Calculated properties

compound; system; functional; remark; result
a-LaAlO3; aluminum monovacancy (VAl); hybrid DFT (HSE06); "this method missed its lab check; a learned potential made the glass; only 3 of 6 sites gave a value"; standard deviation over sites of the vertical level above valence band (charge -3 to -2) 0.09 eV
a-Al2SiO5; substitutional gallium on the aluminum site (GaAl); hybrid DFT (HSE06); "this method missed its lab check; a learned potential made the glass; HSE06 spreads holes too much in silica"; "standard deviation over sites of the vertical level above valence band (charge -1 to 0) 0.23 eV; standard deviation over sites of the vertical level above valence band (charge -2 to -1) 0.61 eV"
a-Zr2Al2O7; substitutional tungsten on the zirconium site (WZr); hybrid DFT (HSE06); "this method missed its lab check; a learned potential made the glass; only 3 of 6 sites gave a value; often inside a band"; standard deviation over sites of the vertical level above valence band (charge 0 to -1) 0.15 eV
a-Si3N4; substitutional rhodium on the silicon site (RhSi); hybrid DFT (HSE06); "this method missed its lab check in oxides; a learned potential made the glass; often inside a band"; standard deviation over sites of the vertical level above valence band (charge -2 to -3) 1.22 eV
a-Ta2O5; substitutional europium on the tantalum site (EuTa); hybrid DFT (HSE06); "this method missed its lab check; a learned potential made the glass; only 2 of 6 sites gave a value"; standard deviation over sites of the vertical level above valence band (charge -2 to -1) 0.18 eV
a-GeO2; substitutional zinc on the germanium site (ZnGe); hybrid DFT (HSE06); "this method missed its lab check; a learned potential made the glass"; "standard deviation over sites of the vertical level above valence band (charge -1 to -2) 0.35 eV; standard deviation over sites of the vertical level above valence band (charge -2 to -1) 0.41 eV"
a-SiO2; substitutional selenium on the oxygen site (SeO); hybrid DFT (HSE06); "this method missed its lab check; a learned potential made the glass; HSE06 spreads holes too much in silica"; "standard deviation over sites of the vertical level above valence band (charge +2 to +1) 0.42 eV; standard deviation over sites of the vertical level above valence band (charge +1 to 0) 0.57 eV; standard deviation over sites of the vertical level above valence band (charge 0 to +1) 0.14 eV; standard deviation over sites of the vertical level above valence band (charge -1 to 0) 0.25 eV"
amorphous Hf2Si2O5N2; H on O's site; hybrid DFT (HSE06); "this method missed its lab check in oxides; a learned potential made the glass"; "standard deviation over sites of the vertical level above valence band (charge 0 to +1) 0.83 eV; standard deviation over sites of the vertical level above valence band (charge -1 to 0) 0.35 eV"
a-La2Hf2O7; substitutional carbon on the oxygen site (CO); hybrid DFT (HSE06); "this method missed its lab check; a learned potential made the glass"; standard deviation over sites of the vertical level above valence band (charge -2 to -1) 0.37 eV
a-HfO2; chlorine in an interstitial position (Cl(i)); hybrid DFT (HSE06); "this method missed its lab check; a learned potential made the glass; only 2 of 6 sites gave a value"; standard deviation over sites of the vertical level above valence band (charge -1 to 0) 0.15 eV
amorphous ZrO2; Au on Zr's site; hybrid DFT (HSE06); "this method missed its lab check; a learned potential made the glass"; "standard deviation over sites of the vertical level above valence band (charge 0 to -1) 0.42 eV; standard deviation over sites of the vertical level above valence band (charge -1 to -2) 0.20 eV; standard deviation over sites of the vertical level above valence band (charge -2 to -1) 0.38 eV; standard deviation over sites of the vertical level above valence band (charge -2 to -3) 0.45 eV; standard deviation over sites of the vertical level above valence band (charge -3 to -2) 0.37 eV"
amorphous ZrSiO4; O vacancy; hybrid DFT (HSE06); "this method missed its lab check; a learned potential made the glass; only 2 of 6 sites gave a value"; standard deviation over sites of the vertical level above valence band (charge 0 to -1) 0.05 eV